Simulation summary

Crystal	Case	Theory	Remark	Lowest Hirshfeld spin population on one isopropyl ligand	Highest Hirshfeld spin population on one isopropyl ligand
gaseous HfH(iPr)3⁻	doublet, anion of: hydridotriisopropylhafnium	ωB97X-D3(BJ)	the ion is at best metastable	0.06	0.07